Simulation summary

orthorhombic Co3NiCu3 (Imm2), (010) surface, 3.5 Å film / DFT-r2SCAN / specific surface energy 2.14 J/m2